First-principles data

zinc-blende GaP (F-43m), O on P's site next to a vacancy of Ga, charge -1, spin 1/2, about C1 symmetry, nucleus: P with 3 Ga at 2.33 to 2.37 Å, with the most spin by HSE06 hybrid DFT (remark: the isotropic part lacks core polarization) → ³¹P Fermi contact hyperfine constant 535 MHz, dipolar ³¹P hyperfine coupling T (A∥ = A$_{iso}$ + 2T) 137 MHz
cubic indium(III) phosphide (F$\bar{4}$3m), Sn–vacancy complex (Sn$_{\mathrm{In}}$–V$_{\mathrm{P}}$), charge +1, spin 1/2, about Cs symmetry, nucleus: P with 4 In at 2.55 to 2.58 Å, 2.55 Å from the atom with the most spin, mean of 2 alike by DD-PBE0 on HSE06 geometries (remark: this charge is never the stable one; the isotropic part lacks core polarization) → ³¹P Fermi contact hyperfine constant 84.5 MHz, dipolar ³¹P hyperfine coupling T (A∥ = A$_{iso}$ + 2T) 15.6 MHz
zircon-type hafnium orthosilicate, P–P complex (P$_{\mathrm{Si}}$–P$_{\mathrm{Si}}$), charge +1, spin 1/2, about C1 symmetry, nucleus: P with 4 O at 1.54 Å, part of the defect, 3.47 Å from the atom with the most spin by PBEsol on HSE06 geometries (remark: this charge is never the stable one; the isotropic part lacks core polarization; in a test radical the isotropic part was over 25% off the all-electron value) → ³¹P Fermi contact hyperfine constant -1.18 MHz, dipolar ³¹P hyperfine coupling T (A∥ = A$_{iso}$ + 2T) 0.79 MHz